Q: What does LAK on r2SCAN geometries give for an In atom (bonded to 4 O; 3.85 Å from the defect) at interstitial H (charge +1; as a hydroxyl; nearest metals In at 2.6 Å, In at 2.8 Å, In at 2.9 Å, In at 2.9 Å and In at 3.1 Å) in a-InZnO (In:Zn = 5:1) (remark: such values missed their lab check, which had only other elements; a learned potential made the glass)?
A: The ¹¹⁵In quadrupolar coupling constant C_Q is 268 MHz.